DFT results

LaIrSb2 in Cmmm was studied in r2SCAN+rVV10, where its average Bader volume of La equals 22.5 Å³, its average Bader volume of Ir equals 25.3 Å³ and its average Bader volume of Sb equals 26.5 Å³.